Within TASK on r2SCAN geometries, BAs (F-43m) with O on 3.12% of the As sites (1.1×10²¹ cm⁻³) (periodic array of neutral dopants, at the undoped r2SCAN lattice, site symmetry mm2, no spin-orbit coupling) (remark: not checked against measurements; another form is close in energy, and other methods may prefer it) is found to have a shift on doping of the fourth-lowest level into which the valence band edge splits (majority spin) of 0.159 eV, a spectral weight of the fourth-lowest level into which the valence band edge splits (majority spin) of 23 %, a shift on doping of the fifth-lowest level into which the valence band edge splits (majority spin) of 0.837 eV and a spectral weight of the fifth-lowest level into which the valence band edge splits (majority spin) of 12 %.